DFT results

| formula | space group | case | functional | cell volume per atom [Å3/atom] |
|---|---|---|---|---|
| FePtPdNi5 | P4/mmm | - | PET-OMat-S (machine-learned potential) | 12.2 |
| MgPt2Al | P4/mmm | ε_[001] = +1%, uniaxial | DFT-LDA | 14.6 |
| BaPb2Nb2O8 | R3m | - | DFT-LDA | 15.9 |
| CdSe2 | Fm-3m | - | r2SCAN meta-GGA | 24.7 |
| RbNaIrF6 | P312 | - | HISS | 18.7 |
| CdHgZn4O6 | P3m1 | - | r2SCAN meta-GGA | 13.4 |
| Hf2Cu2GeSiAs2 | P-4m2 | - | HISS | 16.0 |
| AlCo3 | Pm-3m | +1.5% biaxial strain in the (001) plane | DFT (PBEsol) | 11.0 |